Computed values

When the first-order saddle point on the gas-phase ligand-exchange pathway from Ga(CH3)3 + SiF4 to Ga(CH3)2F + SiF3CH3 (on the singlet potential energy surface) is calculated with ωB97X-D3(BJ), the r(Ga–C) for the bond being broken is 2.39 Å, the Mayer bond index of the breaking Ga···C bond is 0.27, the r(Si–F) for the bond being broken is 1.79 Å, the Mayer bond index of the breaking Si···F bond is 0.65, the length of the developing gallium–fluorine bond is 1.95 Å and the Ga–F Mayer bond order (forming bond) is 0.45.
When the first-order saddle point on the gas-phase ligand-exchange pathway from Ga(CH3)3 + SiCl(CH3)3 to Ga(CH3)2Cl + Si(CH3)4 (on the singlet potential energy surface) is calculated with ωB97X-D3(BJ), the r(Ga–C) for the bond being broken is 2.09 Å, the Mayer bond index of the breaking Ga···C bond is 0.66, the r(Si–Cl) for the bond being broken is 2.46 Å, the Mayer bond index of the breaking Si···Cl bond is 0.54, the length of the developing gallium–chlorine bond is 2.35 Å and the Ga–Cl Mayer bond order (forming bond) is 0.52.